Calculated properties

Calculations on BaSrHf3O8 (Cm) with r2SCAN yield a formation energy of -3.60 eV per atom.